Calculated properties

We ran rev-vdW-DF2 on the band of the O-H stretch of OH bonded to Si (one mode per cell) at the reacting site after the step Hf-O-H* + TiCl4 → Hf-O-TiCl3* + HCl (earlier: HfCl4 binds at O-H and loses Cl as HCl, then H2O replaces the grafted group's Cl with OH, releasing HCl (three times)) on α-cristobalite SiO2(101) with 4.9 single silanols per nm² (1.6 nm² cell) (remark: the product may have lower forms) and found that its mean length of the stretching bonds is 0.973 Å.